When an O atom (bonded to 3 In and 1 Ga; 3.95 Å from the defect) at interstitial H (charge -1; as a hydroxyl; nearest metals Zn at 2.6 Å, In at 2.6 Å, In at 2.7 Å, Ga at 2.8 Å and Ga at 3.1 Å) in amorphous indium gallium zinc oxide with an atomic ratio of In:Ga:Zn = 4:2:3 is calculated with LAK on r2SCAN geometries (remark: such values missed their lab check; a learned potential made the glass; it may ionize in a larger cell; metals trap two of the electrons, and in HSE06 such forms are almost never as stable as charge +1), the ¹⁷O quadrupole coupling constant (C_Q) is 2.75 MHz.

We ran RPBE ΔSCF on r2SCAN+rVV10 geometries on an O atom (in C4O4W; bonded to C, and to 2 Mo of the surface) of the adsorbed product of the step W(CO)5* → W(CO)4* + CO* (earlier: W(CO)6 dissociates at its bond to CO) on Mo(110) (clean surface) (coverage 0.89 per nm²) (remark: its lab check passed, but had no case like this; the product may have lower forms) and found that its binding energy E$_b$ of the oxygen 1s level with respect to the Fermi energy after calibration to one experimental line is 531.27 eV.

When interstitial C at the asymmetric 53° grain boundary (12 -10 -2 3)/(-4 -6 10 13) in hcp Ru (site ranked 1 of 123 from the most stable by a learned potential, 0.77 solute atoms per nm²) is calculated with RPBE (remark: not checked against measurements), the segregation energy E$_{seg}$, referenced to the lowest-energy site in bulk Ru (negative means segregation is favorable) is -1.35 eV.

We ran HSE06-D3//r2SCAN+rVV10 on AlCl3 on hydroxylated bixbyite Y2O3(111) with 3.1 bridging OH per nm² (coverage 0.52 per nm², intact) (remark: not checked against measurements) and found that its E$_{ads}$ (vs. ½ Al$_2$Cl$_6$) is -3.64 eV.

We ran hybrid DFT (HSE06) on diffusion of interstitial vanadium in ferroelectric orthorhombic HfO$_2$ (path: the lowest for long-range travel along one line, charge +2) (remark: depends on the cell's size; the supercell may bias an open shell's anisotropy; not checked against measurements) and found that its slope of migration energy vs. tensile biaxial strain in the (001) plane is 49 meV/% and its strain sensitivity of the diffusion (migration) barrier, ∂E$_m$/∂ε, uniaxial stress along [100], tension positive is 35 meV/%.

When a Cl atom (bonded to Si; one of 2 alike) of intact adsorbed SiCl4 on clean C54 TiSi$_2$(001) surface (coverage 0.64 per nm²) is calculated with r2SCAN+rVV10 (remark: the thin slab distorts; the surface is metastable, as it has a lower form; at best metastable, as a reacted form is lower), the d_Cl-Si is 2.02 angstrom and the Δz above the uppermost heavy atom of the adsorbate-free surface is 5.5 angstrom.

We ran r2SCAN on r2SCAN+rVV10 geometries on an O atom (in C3H7O; bonded to C, and to Si of the surface) of reacted acetone (turned into C3H7O (with H from the slab, on Si)) on H-terminated Si$_{0.5}$Ge$_{0.5}$(100)-(2×1) (one H per dimer atom) (coverage 0.82 per nm²) (remark: one random arrangement of the alloy; other products may be lower) and found that its ground-state partial charge on O from Bader analysis is -1.39 e, its Bader charge on O in the core-hole state, including the charge of the hole is -0.81 e and its gain in QTAIM electron population of the adsorbate due to the core hole (exaggerates the charge transfer) is 0.22.

When the rupture of the Si–N bond of Si(NH$_2$)$_2$F-NHSiH$_3$ (a model cluster for silicon nitride) by a water molecule with the aid of the F⁻ anion in aqueous solution (3 further explicit waters, etchant at 1 mol/L, associative path) is calculated with ωB97M-V/SMD//B3LYP-D4 (remark: this method missed its lab check), the G(INT3, adduct) − G(separated reactants) at 25 °C is 36.9 kJ/mol, the G(TS4) − G(separated reactants) for Si-N cleavage at 25 °C is 41.1 kJ/mol and the ΔG(separated reactants → product complex) at 25 °C is -38.3 kJ/mol.

When a Ga atom (bonded to 4 O at 1.83 to 1.91 Å) in a-InGaZnO$_4$ (cooling rate 270 K/ps) (defect-free, quenched sample 2) is calculated with LAK on r2SCAN geometries (remark: such values missed their lab check; a learned potential made the glass), the ⁷¹Ga quadrupolar coupling constant C_Q is 14.2 MHz.

When RuO$_2$(110) from a bare start, with 0.9 O per nm² substituted, each by 2 Cl (1.18 nm² cell) is calculated with r2SCAN+rVV10, the average Bader charge on added Cl atoms coordinated to 2 Ru is -0.46 e and the r(Cl-Ru), average bond length for added Cl atoms bonded to 2 Ru is 2.391 angstrom.

When the reaction PF3* → PF2* + F* on Si-terminated Mo3Si(110) is calculated with RPBE//rev-vdW-DF2, the energy barrier for the surface reaction from the adsorbed initial state is 0.91 eV and the transition-state energy relative to the gas-phase reactant is 0.04 eV.

When interstitial O at the Σ3 (112)[1-10] symmetric tilt grain boundary in L12 Al3Sc (one solute atom per 1.64 nm²) is calculated with DFT (r2SCAN) (remark: not checked against measurements; the host has moments that may be an artifact; the cut leaves faces that lie above the crystal's plain ones), the Rice-Wang ΔW$_{sep}$ per solute, most favorable free-surface site on either side of the fracture (< 0 embrittling) is -0.38 eV, the W$_{sep}$(segregated) − W$_{sep}$(clean), solute at the lowest-energy site on either fracture surface is -0.04 J/m2 and the fracture-surface segregation energy, lowest over the sites of both surfaces, relative to interstitial solute in bulk Al$_3$Sc (negative = attractive) is -1.59 eV.

We ran DFT (r2SCAN) on the 90° Shockley partial in GaAs in F-43m (Burgers vector 1/6⟨112⟩, line along ⟨110⟩, glide plane (111), core structure: glide set, with the double-period reconstruction, dipole array with cores 20 Å apart) (remark: not checked against measurements) and found that its minimum Ga-As bond length in the As core is 2.39 angstrom, its maximum Ga–As bond length at the As core is 2.58 angstrom and its d(As-As) at the As core is 2.51 angstrom.

We ran HSE06 (relaxed in HSE06) on hydrogen interstitial (H_i) in amorphous Ga$_2$O$_3$ (180-atom sample no. 8, Fermi level at the conduction band minimum, against ½H2) (remark: a learned potential made the glass; the activation energy is too high, to judge by measurements) and found that its ΔE$_f$(min) + ΔE$_m$(long-range) for charge state +1 is 1.31 eV.

When antipolar orthorhombic (Pbca) Hf0.5Zr0.5O2 with Al on 6.25% of the cation sites, Ge on 3.12% of the cation sites and compensating vacancies on 1.56% of the O sites (stress-free, one quasi-random Zr15Hf14Al2GeO63 cell) is calculated with r2SCAN+rVV10, the average AIM (Bader) charge of Al is 2.60 e, the average AIM (Bader) charge of Hf is 2.72 e, the average AIM (Bader) charge of Zr is 2.69 e, the average AIM (Bader) charge of Ge is 2.46 e and the average AIM (Bader) charge of O is -1.37 e.

When the reaction Mg (adatom) + Al (top layer) → Mg (top layer) + Al (adatom) (an adatom's exchange into the top layer) on clean AlAs(110) surface (1.36 nm² cell) is calculated with RPBE//r2SCAN+rVV10 (remark: not checked against measurements; its electronic state is in doubt), the E$_a$ is 1.60 eV and the ΔE‡_rev is 1.13 eV.